crystal	symmetry	system	method	remark	frequency up to which the spectral thermal conductivity integrates to 50% of κ_lat [THz]	phonon mean-free-path threshold below which 50% of heat conduction occurs [nm]
monoclinic HfO2	-	selenium incorporated on the oxygen sublattice, 3-fold O site, charge state 0, Se displaced off the site, 1e20 cm⁻³, at 300 K, in the relaxation-time approximation	r2SCAN + T-matrix and Boltzmann transport	this method missed its lab check; the host's anharmonic force constants fit less well than usual	2.1	38
4H-SiC	-	ruthenium incorporated on the silicon sublattice, 4H structure, defects on Si(h) at 1 × 10²⁰ cm⁻³, charge +1, 1 unpaired spin, phonon scattering by carriers excluded, 300 K, BTE-RTA	PBEsol (partly with r2SCAN force constants) + T-matrix and Boltzmann transport	the same calculation in r2SCAN missed its lab check on dopants that give free carriers; the defect's scattering is probably a little low; leaves out scattering by the defect's spin or reorientation; rough, as its electronic state depends on the k-points; the force constants are rough; sensitive to a small gap between the defect's levels	2.5	1300
wurtzite AlN	-	cobalt incorporated on the aluminum sublattice, +2 charge state, 1 × 10²⁰ defects per cm³, at 300 K within the relaxation time approximation, excluding scattering by free carriers	r2SCAN + T-matrix and Boltzmann transport	this method missed its lab check on dopants that give free carriers; the defect's scattering is probably a little low	3.3	640
3C-GaP	-	boron in an interstitial position, +1 charge state, 1 × 10²⁰ defects per cm³, at 300 K within the relaxation time approximation, excluding scattering by free carriers	r2SCAN + T-matrix and Boltzmann transport	this method missed its lab check on dopants that give free carriers; the defect's scattering is probably a little low	1.2	440
ZnTe	F-43m	hydrogen in an interstitial position, -1 charge state, 1 × 10²⁰ defects per cm³, at 300 K within the relaxation time approximation, excluding scattering by free carriers	r2SCAN + T-matrix and Boltzmann transport	this method missed its lab check on dopants that give free carriers; the defect's scattering is probably a little low; rough, as an atom is too loosely held to be harmonic	1.1	50